[DFT-LDA] ordered Ta0.5Nb0.5W2 in P-3m1, trigonal: calculated band gap = 0.00 eV
[HSE12s] ScHfP2 in R-3m, rhombohedral: calculated band gap = 0.00 eV